CuPdGaO4 in Imma
functional: r2SCAN+U
electrons per atom (filled shells, Ga 4p): 0.7
band centre from the valence band top (filled shells, Ga 4p): -5.21 eV
electrons per atom (filled shells, O 2p): 4.9
band centre from the valence band top (filled shells, O 2p): -4.35 eV

WCo3 in Pmmn
functional: r2SCAN
electrons per atom (filled shells, W 5d): 5.1
band centre from the Fermi level (filled shells, W 5d): -3.29 eV
electrons per atom (filled shells, Co 3d): 7.8
band centre from the Fermi level (filled shells, Co 3d): -2.32 eV

NiRh5Ga4 in P4/mmm
functional: r2SCAN
electrons per atom (filled shells, Ga 4p): 2.1
band centre from the Fermi level (filled shells, Ga 4p): -4.76 eV

TaGa2Al in I4/mmm
functional: r2SCAN
electrons per atom (filled shells, Al 3p): 1.8
band centre from the Fermi level (filled shells, Al 3p): -5.15 eV

barium metagermanate (BaGeO3) in P-1
functional: r2SCAN
electrons per atom (filled shells, Ba 5p): 5.9
band centre from the valence band top (filled shells, Ba 5p): -9.94 eV
electrons per atom (filled shells, Ge 4s): 0.5
band centre from the valence band top (filled shells, Ge 4s): -6.54 eV
electrons per atom (filled shells, Ge 4p): 1.0
band centre from the valence band top (filled shells, Ge 4p): -3.44 eV

Ti2V4Ge3C3 in C2/c
functional: r2SCAN
electrons per atom (filled shells, Ti 3d): 2.9
band centre from the Fermi level (filled shells, Ti 3d): -2.84 eV
electrons per atom (filled shells, V 3d): 3.9
band centre from the Fermi level (filled shells, V 3d): -2.68 eV
electrons per atom (filled shells, Ge 4s): 1.4
band centre from the Fermi level (filled shells, Ge 4s): -9.05 eV

Sr2ZnGa in P4/mmm
functional: r2SCAN
electrons per atom (filled shells, Zn 3d): 10
band centre from the Fermi level (filled shells, Zn 3d): -7.18 eV
electrons per atom (filled shells, Ga 4s): 1.7
band centre from the Fermi level (filled shells, Ga 4s): -5.64 eV
electrons per atom (filled shells, Ga 4p): 2.8
band centre from the Fermi level (filled shells, Ga 4p): -1.04 eV

SrScAs in P4/nmm
functional: r2SCAN+rVV10
electrons per atom (filled shells, Sc 3d): 2.0
band centre from the Fermi level (filled shells, Sc 3d): -1.77 eV
electrons per atom (filled shells, As 4s): 1.7
band centre from the Fermi level (filled shells, As 4s): -11.07 eV
electrons per atom (filled shells, As 4p): 4.4
band centre from the Fermi level (filled shells, As 4p): -3.04 eV

La2Ir3Sb4 in Pnma
functional: r2SCAN
electrons per atom (filled shells, Sb 5s): 1.5
band centre from the Fermi level (filled shells, Sb 5s): -10.03 eV
electrons per atom (filled shells, Sb 5p): 3.3
band centre from the Fermi level (filled shells, Sb 5p): -3.72 eV

MgPd2Au8 in Immm
functional: r2SCAN
electrons per atom (filled shells, Pd 4d): 9.5
band centre from the Fermi level (filled shells, Pd 4d): -2.32 eV
electrons per atom (filled shells, Au 5d): 9.8
band centre from the Fermi level (filled shells, Au 5d): -4.26 eV

RbKBeI4 in P21/m
functional: r2SCAN+rVV10
electrons per atom (filled shells, Rb 4p): 6.0
band centre from the valence band top (filled shells, Rb 4p): -10.02 eV
electrons per atom (filled shells, K 3p): 6.0
band centre from the valence band top (filled shells, K 3p): -12.76 eV
electrons per atom (filled shells, I 5p): 5.4
band centre from the valence band top (filled shells, I 5p): -1.20 eV

SrPt2Au3 in P6/mmm
functional: r2SCAN
electrons per atom (filled shells, Pt 5d): 9.3
band centre from the Fermi level (filled shells, Pt 5d): -2.21 eV
electrons per atom (filled shells, Au 5d): 9.7
band centre from the Fermi level (filled shells, Au 5d): -4.39 eV

Ca2AlGeP in P21/m
functional: r2SCAN
electrons per atom (filled shells, Al 3p): 2.1
electrons per atom (filled shells, Ge 4s): 1.4
band centre from the valence band top (filled shells, Ge 4s): -8.11 eV
electrons per atom (filled shells, Ge 4p): 3.7
band centre from the valence band top (filled shells, Ge 4p): -2.17 eV
electrons per atom (filled shells, P 3p): 4.7

SrCa2TeO6 in P21/c
functional: r2SCAN
electrons per atom (filled shells, Te 5s): 0.7
band centre from the valence band top (filled shells, Te 5s): -8.61 eV
electrons per atom (filled shells, Te 5p): 1.2
band centre from the valence band top (filled shells, Te 5p): -4.70 eV
electrons per atom (filled shells, O 2p): 5.2
band centre from the valence band top (filled shells, O 2p): -1.81 eV

BaCaBi in I4/mmm
functional: r2SCAN+rVV10
electrons per atom (filled shells, Ba 5p): 6.0
band centre from the Fermi level (filled shells, Ba 5p): -14.45 eV
electrons per atom (filled shells, Bi 6s): 1.9
band centre from the Fermi level (filled shells, Bi 6s): -10.62 eV
electrons per atom (filled shells, Bi 6p): 4.9
band centre from the Fermi level (filled shells, Bi 6p): -2.13 eV

Sr2Ca(AsO4)2 in R-3m
functional: r2SCAN
electrons per atom (filled shells, As 4s): 0.5
band centre from the valence band top (filled shells, As 4s): -7.49 eV
electrons per atom (filled shells, As 4p): 1.2
band centre from the valence band top (filled shells, As 4p): -4.08 eV
electrons per atom (filled shells, O 2p): 5.1
band centre from the valence band top (filled shells, O 2p): -1.79 eV